Simulation summary

We ran RPBE on a pair made of a substitutional carbon impurity at the sulfur site and a substitutional carbon impurity at the sulfur site (C$_{S}$–C$_{S}$) in 2H-MoS$_{2}$ (P6$_{3}$/mmc, #194) (2H polytype, at the measured lattice, charge -2, D3h symmetry, local vibrational mode: the 2nd highest of 4, shared by the defect's C and C, 2-fold degenerate) and found that its harmonic wavenumber is 685 cm-1.

When the band of the umbrella of CH3 bonded to three Mo (mixed with the antisymmetric deformation of CH3 bonded to three Mo; one mode per cell) at the reacting site after the step NMe2* → NMe* + CH3* (earlier: NMe2 is adsorbed alone) on uncovered (110) face of molybdenum (1.1 nm² surface cell) is calculated with r2SCAN+rVV10 (remark: such values missed their lab check in r2SCAN+rVV10; the product may have lower forms), the harmonic wavenumber is 1253 cm-1 and the harmonic wavenumber with D in place of H is 927 cm-1.

We ran GGA-PBEsol on the band of the N-H stretch of weakly hydrogen-bonded NH bonded to Hf and Si (one mode per cell) at the reacting site after the step N-Hf(NH2)(NMe2)2* + NH3 → N-Hf(NH2)2(NMe2)* + HNMe2 (earlier: Hf(NMe2)4 binds at N-H and loses NMe2 as HNMe2, then NH3 replaces the grafted group's NMe2 with NH2, releasing HNMe2) on (0001)-oriented β-Si$_{3}$N$_{4}$ with 6.0 NH$_{2}$ and 6.0 NH surface species per nm² (1.5 nm² surface cell) (remark: such values missed their lab check in r2SCAN+rVV10; another conformer than in r2SCAN+rVV10; the product may have lower forms) and found that its harmonic wavenumber is 3432 cm-1.

We ran r2SCAN+rVV10 on a loss peak (mostly the Si-H stretch of SiH2 bonded to three Ir; the lower in wavenumber of 2 such) in the infrared difference spectrum (after less before, reacting groups only, field normal to the surface, 20 cm-1 line width) of the step SiH3* → SiH2* + H* (earlier: SiH4 dissociates at its bond to H) on uncovered (111) face of iridium (1.0 nm² surface cell) (remark: such values missed their lab check in r2SCAN+rVV10; one H had left the Si atom beforehand, which the equation doesn't show; the product may have lower forms) and found that its harmonic wavenumber is 2116 cm-1.